Calculated properties

With r2SCAN, we obtain for CaYCu4 in Imm2 an average QTAIM atomic volume of Ca of 13.4 Å^3, an average QTAIM atomic volume of Y of 16.4 Å^3 and an average QTAIM atomic volume of Cu of 19.4 Å^3.
Calculations on Mg2Ni3In3 in P6_3/mcm with r2SCAN yield an average QTAIM atomic volume of Mg of 5.7 Å^3, an average QTAIM atomic volume of Ni of 19.3 Å^3 and an average QTAIM atomic volume of In of 21.2 Å^3.
With r2SCAN, we obtain for AgAuIn in I4mm an average QTAIM atomic volume of Ag of 18.0 Å^3, an average QTAIM atomic volume of Au of 22.2 Å^3 and an average QTAIM atomic volume of In of 17.6 Å^3.
Calculations on EuYCuSeS2 in Cmcm with r2SCAN yield an average QTAIM atomic volume of Eu of 20.5 Å^3, an average QTAIM atomic volume of Y of 14.4 Å^3, an average QTAIM atomic volume of Cu of 13.5 Å^3, an average QTAIM atomic volume of Se of 29.5 Å^3 and an average QTAIM atomic volume of S of 28.9 Å^3.
With r²SCAN+rVV10, we obtain for triclinic iridium ditelluride an average QTAIM atomic volume of Ir of 20.1 Å^3 and an average QTAIM atomic volume of Te of 26.4 Å^3.
Calculations on Sc8CoPd2 in C2/m with r2SCAN yield an average QTAIM atomic volume of Sc of 14.1 Å^3, an average QTAIM atomic volume of Co of 37.8 Å^3 and an average QTAIM atomic volume of Pd of 37.4 Å^3.
With r²SCAN+U, we obtain for Mg4Mn9O13 in R3m an average QTAIM atomic volume of Mg of 4.6 Å^3, an average QTAIM atomic volume of Mn of 9.4 Å^3 and an average QTAIM atomic volume of O of 13.0 Å^3.
With r2SCAN, we obtain for Y6CAs2 in P2_1/c an average QTAIM atomic volume of Y of 22.4 Å^3, an average QTAIM atomic volume of C of 20.4 Å^3 and an average QTAIM atomic volume of As of 34.5 Å^3.
Calculations on Hf3CuZn12 in P4/mmm with r2SCAN yield an average QTAIM atomic volume of Hf of 14.9 Å^3, an average QTAIM atomic volume of Cu of 13.5 Å^3 and an average QTAIM atomic volume of Zn of 15.5 Å^3.
With r2SCAN, we obtain for CaHg3 in P6_3/mmc an average QTAIM atomic volume of Ca of 14.3 Å^3 and an average QTAIM atomic volume of Hg of 28.0 Å^3.
With r2SCAN, we obtain for Na2LiVO4 in Pmn2_1 an average QTAIM atomic volume of Na of 8.9 Å^3, an average QTAIM atomic volume of Li of 3.3 Å^3, an average QTAIM atomic volume of V of 7.6 Å^3 and an average QTAIM atomic volume of O of 19.1 Å^3.
With r²SCAN+rVV10, we obtain for Ca2InGaTe5 in Cmc2_1 an average QTAIM atomic volume of Ca of 15.6 Å^3, an average QTAIM atomic volume of In of 20.4 Å^3, an average QTAIM atomic volume of Ga of 17.0 Å^3 and an average QTAIM atomic volume of Te of 41.6 Å^3.
Calculations on Sc3PtSi3 in Pnma with r2SCAN yield an average QTAIM atomic volume of Sc of 11.4 Å^3, an average QTAIM atomic volume of Pt of 25.8 Å^3 and an average QTAIM atomic volume of Si of 20.1 Å^3.
With r²SCAN+rVV10, we obtain for Mn2PS6 in P-31m an average QTAIM atomic volume of Mn of 8.9 Å^3, an average QTAIM atomic volume of P of 10.0 Å^3 and an average QTAIM atomic volume of S of 22.4 Å^3.
With r²SCAN+rVV10, we obtain for Cs3LaBi2Se6 in C2/m an average QTAIM atomic volume of Cs of 38.2 Å^3, an average QTAIM atomic volume of La of 22.6 Å^3, an average QTAIM atomic volume of Bi of 24.4 Å^3 and an average QTAIM atomic volume of Se of 37.6 Å^3.
With r²SCAN+U, we obtain for rutile copper(II) fluoride in P4_2/mnm an average QTAIM atomic volume of Cu of 8.9 Å^3 and an average QTAIM atomic volume of F of 12.3 Å^3.
With r2SCAN, we obtain for SrY in P4/nmm an average QTAIM atomic volume of Sr of 36.2 Å^3 and an average QTAIM atomic volume of Y of 48.4 Å^3.
Calculations on Sc3Ir4Zn in R-3m with r2SCAN yield an average QTAIM atomic volume of Sc of 9.1 Å^3, an average QTAIM atomic volume of Ir of 21.9 Å^3 and an average QTAIM atomic volume of Zn of 11.2 Å^3.
With r2SCAN, we obtain for BiAm3Sn4O14 in R-3m an average QTAIM atomic volume of Bi of 17.3 Å^3, an average QTAIM atomic volume of Am of 17.5 Å^3, an average QTAIM atomic volume of Sn of 10.1 Å^3 and an average QTAIM atomic volume of O of 13.3 Å^3.
With r2SCAN, we obtain for Cr2CoRh in Pmmm an average QTAIM atomic volume of Cr of 10.8 Å^3, an average QTAIM atomic volume of Co of 13.1 Å^3 and an average QTAIM atomic volume of Rh of 17.1 Å^3.
Calculations on cubic perovskite BaPaO3 with r2SCAN yield an average QTAIM atomic volume of Ba of 26.2 Å^3, an average QTAIM atomic volume of Pa of 16.8 Å^3 and an average QTAIM atomic volume of O of 15.8 Å^3.
Calculations on BaYbPBr in R3m with r²SCAN+rVV10 yield an average QTAIM atomic volume of Ba of 28.6 Å^3, an average QTAIM atomic volume of Yb of 18.0 Å^3, an average QTAIM atomic volume of P of 36.2 Å^3 and an average QTAIM atomic volume of Br of 37.6 Å^3.
Calculations on barium monoferrite (BaFe2O4) in Cmc2_1 with r²SCAN+U yield an average QTAIM atomic volume of Ba of 24.7 Å^3, an average QTAIM atomic volume of Fe of 9.8 Å^3 and an average QTAIM atomic volume of O of 16.2 Å^3.
Calculations on Co2HfIn in Fm-3m with r2SCAN yield an average QTAIM atomic volume of Co of 15.1 Å^3, an average QTAIM atomic volume of Hf of 13.7 Å^3 and an average QTAIM atomic volume of In of 17.1 Å^3.